Computed values

We ran r2SCAN+rVV10 on Rb₃Mg₂HgCl₉ (#164) and found that its calculated smallest direct gap is 2.80 eV and its calculated band gap including spin-orbit coupling is 2.73 eV.
When TlBeCrTe₃ (#11) is calculated with HSE06 hybrid DFT, the calculated smallest direct gap is 1.20 eV.
We ran r2SCAN+rVV10 on C26H18Cl6FeN10S2 (P-1) and found that its calculated smallest direct gap is 1.39 eV.
When C₂₆H₁₉N₃O₆ (#5) is calculated with HSE06 hybrid DFT, the calculated smallest direct gap is 3.15 eV and the calculated band gap including spin-orbit coupling is 3.15 eV.
When KPO3 (Pnma) is calculated with HSE06 hybrid DFT, the calculated smallest direct gap is 6.80 eV and the calculated band gap including spin-orbit coupling is 6.80 eV.
When ZnCrP₂O₇ (#2) is calculated with HSE06 hybrid DFT, the calculated smallest direct gap is 3.70 eV.
When Rb2CeAu2Se4 (C2/m) is calculated with r2SCAN+rVV10, the calculated smallest direct gap is 0.27 eV and the calculated band gap including spin-orbit coupling is 0.08 eV.
When Rb₂TlInF₆ (#225) is calculated with HSE06 hybrid DFT, the calculated smallest direct gap is 5.40 eV, the calculated band gap including spin-orbit coupling is 4.79 eV and the calculated smallest same-k valence-to-conduction gap with SOC is 5.30 eV.
When LaZn3N3 (P63/mmc) is calculated with HSE06 hybrid DFT, the calculated smallest direct gap is 1.89 eV and the calculated band gap including spin-orbit coupling is 1.88 eV.
We ran GW (G0W0 from r2SCAN) on chalcopyrite MgGeSb₂ and found that its calculated smallest direct gap is 1.10 eV, its quasiparticle renormalization factor Z at the VBM is 0.75, its QP renormalization factor Z_CBM is 0.76, its calculated band gap including spin-orbit coupling is 0.94 eV and its calculated smallest same-k valence-to-conduction gap with SOC is 0.94 eV.
When AgPbF₄ (#140) is calculated with r2SCAN meta-GGA, the calculated smallest direct gap is 0.86 eV and the calculated band gap including spin-orbit coupling is 0.83 eV.
When Os₂Si₃ (osmium sesquisilicide) (#60) is calculated with HSE06 hybrid DFT, the calculated smallest direct gap is 1.43 eV, the calculated band gap including spin-orbit coupling is 1.34 eV and the calculated smallest same-k valence-to-conduction gap with SOC is 1.34 eV. As measured, it has a band gap of 2.3 eV (direct, approximate).
We ran HSE06 hybrid DFT on Y₃Ag₃ZrSe₈ (#166) and found that its calculated smallest direct gap is 1.98 eV and its calculated band gap including spin-orbit coupling is 1.80 eV.
We ran r2SCAN+U+rVV10 on Cu₂MnBr₆ (#15) and found that its calculated smallest direct gap is 0.52 eV.
When Ag₇Hf₆F₃₁ (#148) is calculated with HSE06 hybrid DFT, the calculated smallest direct gap is 4.85 eV, the calculated band gap including spin-orbit coupling is 4.73 eV and the calculated smallest same-k valence-to-conduction gap with SOC is 4.73 eV.
When Sr₂TaN₃ (#63) is calculated with HSE06 hybrid DFT, the calculated smallest direct gap is 1.79 eV, the calculated band gap including spin-orbit coupling is 1.79 eV and the calculated smallest same-k valence-to-conduction gap with SOC is 1.79 eV.